DFT results

SrNiCu₂ (R3̄m), (112̄0) surface plane, 4.1 Å film by DFT-r2SCAN => vacuum work function 3.74 eV